Computed values

Compound & Symmetry & Theory & Result \\
\hline
Ti2CoNiGe2 & Pmc21 & r2SCAN+rVV10 & E_f -0.65 eV/atom \\
LuTeH & P-6m2, no. 187 & PET-OMAD-S (machine-learned potential) & Voigt–Reuss–Hill shear modulus 42.69 GPa; Young's modulus (Voigt–Reuss–Hill average) 105.9 GPa; C11 116.1 GPa; C12 56.94 GPa; C13 36.74 GPa; C33 119.7 GPa \\